{"compound": "InGaZnO4", "space_group": "P2/m", "system": "Al on Zn's site next to a vacancy of O, with its cations ordered, on the O site with 2 Ga + 2 Zn neighbours at a mean 2.03 Å, net spin 1 μB at charge +2 and 0 μB at charge +1, in a metastable form at charge +2", "method": "DD-r²SCAN", "remark": "one charge is never the lowest (negative U); the pair isn't bound at some charges; such values missed their lab check", "E(q = +2, Req of q = +1) − E(q = +2, Req of q = +2) [eV]": 1.37, "dimensionless Huang–Rhys coupling constant S for the defect relaxing in charge state +2 from its charge +1 geometry": 64, "energy of the effective phonon mode at charge +2, 1D configuration coordinate for the +2/+1 transition [meV]": 18, "E(q = +1, Req of q = +2) − E(q = +1, Req of q = +1) [eV]": 1.23, "dimensionless Huang–Rhys coupling constant S for the defect relaxing in charge state +1 from its charge +2 geometry": 53, "energy of the effective phonon mode at charge +1, 1D configuration coordinate for the +2/+1 transition [meV]": 20}
{"compound": "germanium (Ge)", "system": "substitutional Ti", "method": "HSE06", "Ti–Ge nearest-neighbour bond length for charge 0 [Å]": 2.46, "off-center displacement of Ti (charge state 0) [Å]": 0.87}
{"compound": "aniline adsorbed on α-quartz SiO2(0001) with 9.7 geminal silanols per nm²", "system": "molecular adsorption, coverage 0.70 nm⁻²", "method": "CCSD(T)-corrected RPA+rSE//r²SCAN+rVV10", "remark": "this method missed its lab check", "adsorption energy, negative when adsorption is favourable [eV]": -0.59}
{"compound": "Ca5Au3", "space_group": "I4/mcm, No. 140", "system": "geometry optimized at the r²SCAN level", "method": "PBEsol", "ballistic-limit conductance per cross-sectional area, current crossing the (001) plane [×10¹⁵ S/m²]": 0.280, "ballistic-limit conductance per cross-sectional area, current crossing the (100) plane [×10¹⁵ S/m²]": 0.319, "ballistic-limit conductance per cross-sectional area, current crossing the (110) plane [×10¹⁵ S/m²]": 0.320, "ballistic-limit conductance per cross-sectional area, current crossing the (101) plane [×10¹⁵ S/m²]": 0.316, "ballistic-limit conductance per cross-sectional area, current crossing the (111) plane [×10¹⁵ S/m²]": 0.322}
{"compound": "clean Ru(0001) surface", "system": "N atom (in C6H18N3Sn; bonded to 2 C and Sn) of reacted Sn(NMe2)4 (split into C6H18N3Sn (on Ru) and C2H6N (on Ru)), coverage = 0.99/nm2", "method": "RPBE ΔSCF on r²SCAN+rVV10 geometries", "remark": "not checked against measurements; other products may be lower; the hole is probably overscreened in this small cell; a charge-transfer final state, so the main line may lie higher", "N 1s core-electron binding energy shift (ΔCEBE) relative to N attached to 2 C and one Sn in gaseous TDMASn, corrected by adding the work function of the surface without adsorbates [eV]": -0.43}
{"compound": "amorphous In-Zn-O with In:Zn = 1:3", "system": "Zn atom (bonded to 5 O; 3.27 Å from the defect) at an O vacancy (charge 0; the missing O was bonded to 2 In and 2 Zn; nearest metals In at 1.7 Å, Zn at 2.3 Å, In at 2.5 Å, Zn at 2.6 Å and Zn at 3.1 Å)", "method": "HSE06 on r²SCAN geometries", "remark": "such values missed their lab check; a learned potential made the glass; it may ionize in a larger cell; includes a lasting rearrangement of the glass", "⁶⁷Zn quadrupolar coupling constant C_Q [MHz]": 23.9}
{"compound": "gaseous APTES", "system": "name: (3-aminopropyl)triethoxysilane", "method": "ωB97M-V//ωB97X-D3(BJ)", "vertical IP [eV]": 8.86, "adiabatic ionization energy [eV]": 7.87}
{"compound": "Ge2H6/hydroxylated α-Al2O3(0001), bridging OH density 15.3 nm⁻²", "system": "molecular adsorption, coverage 0.73 nm⁻²", "method": "r²SCAN+rVV10", "shortest intermolecular-type (nonbonded) H···H distance, adsorbed species to surface [Å]": 2.03, "largest Ge-H bond length change, adsorbed minus free molecule [Å]": 0.005, "largest change in d(Ge–Ge) from the free to the adsorbed molecule [Å]": 0.003}
{"compound": "reaction 3 Ir(EtCp)(cod)(g) + 5 SiH2I2(g) → Ir3Si5(s) + 3 cyclo[C(CHCH3)CHCHCHCH](g) + 3 CHCCCH(g) + 6 C2H2(g) + 31/2 H2(g) + 10 I(g)", "system": "cod: 1,5-cyclooctadiene", "method": "ωB97M(2) with measured sublimation enthalpies and rev-vdW-DF2's formation energy of the solid", "remark": "the same calculation in ωB97M-V missed its lab check", "reaction enthalpy at 298 K [eV]": 44.95}
{"compound": "the reaction CoCp(CO)2* + H* → Co(CO)2* + CpH* on Al/Co-terminated CoAl(110)", "method": "RPBE//rev-vdW-DF2", "remark": "the program warned about an electronic state; only an estimate, as no saddle converged", "ΔE‡ from the separately adsorbed reactants [eV]": 1.43}
{"compound": "diamond cubic Si", "space_group": "Fd-3m", "system": "vacancy of Si next to interstitial H, net spin 0 μB at charge +1 and 1 μB at charge 0", "method": "DD-r²SCAN", "remark": "the carrier changes its orbital on the way; such barriers missed their lab check, and real ones can be far lower", "Marcus electron-capture barrier, q = +1 [eV]": 1.44, "height of the crossing point above the initial-state minimum in the configuration coordinate diagram, hole capture at q = 0 [eV]": 0.00, "ΔEb for h⁺ capture (Marcus), initial charge state 0 [eV]": 0.00}
{"compound": "amorphous Ga-Zn-O with Ga:Zn = 1:2", "system": "O atom (bonded to 2 Ga and 1 Zn; 2.91 Å from the defect) at an O vacancy holding one H (charge +1; as H on metal; the missing O was bonded to 2 Ga and 2 Zn; nearest metals Ga at 1.7 Å, Zn at 2.5 Å, Zn at 2.7 Å, Zn at 3.4 Å and Ga at 3.6 Å)", "method": "r²SCAN", "remark": "such values missed their lab check; a learned potential made the glass; includes a lasting rearrangement of the glass", "nuclear quadrupole coupling constant C_Q of ¹⁷O [MHz]": 5.20, "electric-field-gradient (EFG) asymmetry η": 0.45}